DFT results

According to LDA on r²SCAN+rVV10 geometries, a shorted capacitor of polar (Pca21) Hf0.5Zr0.5O2 (001) between N-ended TiN(111) electrodes (8 cation planes thick, ordered alloy, rock-salt TiN strained to fit the film, abrupt single-domain model, polarization counted from cubic fluorite, with 1 O added for each outermost cation at its top interface, polarized away from the top interface) (remark: not checked against measurements; an electrode reconstructed; an electrode reconstructed in the reference capacitor; includes any change in the interface's reconstruction) has an energy relative to the stoichiometric interface (O2 reference at 0 K, uncorrected) of -2.77 eV per O added.
According to r²SCAN+rVV10, a short-circuited W(110)/HfO2(001)/W(110) capacitor with a polar Pca2_1 film (8 cation planes thick, bcc W strained to fit the film, abrupt single-domain model, polarization counted from cubic fluorite, with 1 O added for each outermost cation at its top interface, polarized away from the top interface) (remark: not checked against measurements; includes any change in the interface's reconstruction) has an energy relative to the stoichiometric interface (O2 reference at 0 K, uncorrected) of -4.17 eV per O added.